compound, symmetry, system, method, energy of substitution [eV]
CoAuSn6, No. 148, "Ni-for-Co substitution (Ni_{Co}), site fraction 1/4", GGA-PBEsol, -0.53